r²SCAN+U+rVV10 run on rhombohedral CrI₃ (#148) finished: single-layer total magnetization = 3 μB per formula unit, monolayer thickness between outermost atomic centers = 3.15 angstrom, monolayer strain on release from the crystal = 0.0 %, d_interlayer (bulk) = 6.64 angstrom, shortest interlayer contact = 4.16 angstrom